Calculated properties

niobium monoxide (100) (Pm3̄m) on a zinc orthostannate (001) (Imma) [spinel (100)] substrate; r2SCAN+rVV10 (remark: this method failed a lab check: work of separation); work of separation 3.34 J/m²
NbIr(101) (P4/mmm) on a calcium stannate (0001) (R3̄) substrate; r2SCAN+rVV10 (remark: this method failed a lab check: work of separation); work of separation 1.55 J/m²
Imm2 Cu2SnTe3(010) on Fd-3m ZnGa2O4(110); r2SCAN+rVV10 (remark: this method failed a lab check: work of separation); work of separation 0.814 J/m²
tungsten mononitride (101̄0) (P6̄m2) on a molybdenum monoboride (001) (I4₁/amd) substrate; r2SCAN+rVV10; work of separation 1.68 J/m²; shortest distance across 1.53 Å; contact potential 0.363 eV
scandium arsenide (100) (Fm3̄m) on a germanium dioxide (100) (P4₂/mnm) substrate; r2SCAN+rVV10 (remark: this method failed a lab check: work of separation); work of separation 0.609 J/m²
Fm-3m Pd(110) on F-43m InSb(110); r2SCAN+rVV10 (remark: this method failed a lab check: work of separation); work of separation 3.09 J/m²
lanthanum tantalate (001) (P2₁/c) on a silicon(110) (Fd3̄m) substrate, fit 2; r2SCAN+rVV10; work of separation 1.28 J/m²; shortest distance across 1.66 Å; interface dipole -1.78 eV
lithium fluoride (001) (rock salt structure)–rhodium(111) interface; r2SCAN+rVV10 (remark: this method failed a lab check: a work of adhesion's change between two substrates); work of separation 0.450 J/m²; work of adhesion (at most twice the metal's surface energy) 0.454 J/m²; contact angle 146 degrees
NbIr₃(110) (Pm3̄m) on a Ca₃SiO(100) (Pnma) substrate; r2SCAN+rVV10 (remark: this method failed a lab check: work of separation); work of separation 2.69 J/m²
scandium oxide (100) (Ia3̄) on a hafnium oxide (100) (Pca2₁) substrate, fit 2; r2SCAN+rVV10; work of separation 1.89 J/m²; shortest distance across 2.08 Å; interface dipole -0.392 eV
NdGa₂(0001) (P6/mmm) on a Bi₂Te₂S(0001) (R3̄m) substrate; r2SCAN+rVV10 (remark: this method failed a lab check: work of separation); work of separation 1.92 J/m²
boron nitride (0001) (P6₃/mmc) on a BaAu₂P₄(011) (Fddd) substrate; r2SCAN+rVV10; work of separation 0.308 J/m²; shortest distance across 3.23 Å; interface dipole -0.528 eV